## amorphous InGaZnO$_{4}$, In atom (with a share of the trapped electrons; neighbours O at 2.10, 2.14, 2.17 and 2.38 Å; nearest metal In at 2.80 Å; 2.7 Å from the defect) at interstitial H (charge -1; as a hydroxyl; nearest metals Zn at 2.2 Å, Ga at 2.4 Å, Ga at 2.6 Å, In at 2.7 Å and Ga at 3.1 Å)
HSE06 on r²SCAN geometries results
remark: such values missed their lab check, which had only other elements; a learned potential made the glass; the structure isn't a minimum in HSE06; metals trap two of the electrons, and in HSE06 such forms are almost never as stable as charge +1; includes a lasting rearrangement of the glass
C_Q (e²qQ/h) of ¹¹⁵In: -280 MHz
electric field gradient asymmetry parameter: 0.27